Simulation summary

CdPd5P (P4/mmm), As(P), sublattice concentration 1/4; DFT (PBEsol); mean density of states in a window of roughly ±0.4 eV centred on E_F: 0.426 states/eV per atom
MoTiS2Te2 (P-6m2); rev-vdW-DF2; mean density of states in a window of roughly ±0.4 eV centred on E_F: 0.632 states/eV per atom; spin polarisation of the electronic states near the Fermi level: 8.74 %; largest single-site spin moment (m_max): 0.177 μB
A15 PdV3; DFT (r2SCAN) (remark: doubtful: the cells may be in different spin or electronic states, so their differences needn't come from the stated change); mean density of states in a window of roughly ±0.4 eV centred on E_F: 1.271 states/eV per atom
Bi2Sn3PdSr3 (P31m), V(Sr)⁰, periodic cell with 27 atoms; hybrid DFT (HSE06); mean density of states in a window of roughly ±0.4 eV centred on E_F: 0.372 states/eV per atom
ordered Ta1.5Nb1.5WC2 (P3m1), P(C) (next to 3 Nb and 3 W), sublattice concentration 1/16; BEEF-vdW; mean density of states in a window of roughly ±0.4 eV centred on E_F: 0.399 states/eV per atom
Ga6Y (P4/nbm), Y(Ga)⁰ (5-fold site), periodic cell with 28 atoms; r2SCAN+rVV10+SOC; mean density of states in a window of roughly ±0.4 eV centred on E_F: 0.300 states/eV per atom
Mg2YAg (Cmcm), Hf substituting for Y, 1 in 8; optB88-vdW; mean density of states in a window of roughly ±0.4 eV centred on E_F: 0.621 states/eV per atom
ZnPt2Ir (Cmmm), Zn(Pt)⁰, periodic cell with 32 atoms; OFR2; mean density of states in a window of roughly ±0.4 eV centred on E_F: 0.696 states/eV per atom
Ga2TiZr2 (C2/m); DFT (PBEsol); mean density of states in a window of roughly ±0.4 eV centred on E_F: 0.942 states/eV per atom
InCo2U2 (P4/mbm), La(U), sublattice concentration 1/12; DFT (r2SCAN); mean density of states in a window of roughly ±0.4 eV centred on E_F: 1.504 states/eV per atom
GaAgLa4 (P4/mcc); hybrid DFT (HSE06); mean density of states in a window of roughly ±0.4 eV centred on E_F: 1.076 states/eV per atom
GaCoCuO4 (Imma); DFT-LDA (remark: not the ground state); mean density of states in a window of roughly ±0.4 eV centred on E_F: 0.714 states/eV per atom; spin polarisation of the electronic states near the Fermi level: -14.05 %; largest single-site spin moment (m_max): 2.560 μB